Calculated properties

When NbNaTe2 in P63/mmc, hexagonal is calculated with r2SCAN+rVV10 with independent particles and G0W0's gap, the electronic permittivity by independent particles is 12.92 and the spread of the onset of absorption between polarisations is 0.44 eV.
We ran r2SCAN on NaPdH in P4/mmm and found that its density is 5.25 g/cm³, its energy above competing phases is 50 meV/atom, its cohesive energy is 2.74 eV/atom and its states at Fermi level is 0.13 per eV per atom.
We ran derived from harmonic phonons (r2SCAN+U, with PBEsol+U's Born charges) on TiNi2Li2O5 in C2/m, monoclinic and found that its harmonic heat capacity per volume at 298 K by r2SCAN+U is 3.60 MJ/(m³·K).
We ran HSE06 on Ag4I3Cl in Pm-3m, cubic and found that its theoretical least direct gap is 3.16 eV.
We ran r2SCAN on Na10K11Cl21 in Imm2, orthorhombic and found that its electronic permittivity is 2.35.
When VYBa2O6 in Fm-3m, cubic is calculated with r2SCAN, the density is 6.03 g/cm³, the energy above competing phases is 99 meV/atom and the cohesive energy is 6.19 eV/atom.
When NdB4 in P4/mbm, tetragonal is calculated with r2SCAN+rVV10, the spin polarisation of the current, negative for the minority spin is 0.0 %, the root-mean-square Fermi velocity is 6.28 10⁵ m/s, the lowest plasma frequency of any direction is 2.67 eV, the resistivity times mean free path is 36.6 10⁻¹⁶ Ω m², the resistivity times mean free path, along the best axis is 25.5 10⁻¹⁶ Ω m² and the resistivity times mean free path, along the worst axis is 46.9 10⁻¹⁶ Ω m².
When MoTaNaO6 in R3, rhombohedral is calculated with HSE06, the theoretical band gap is 3.39 eV.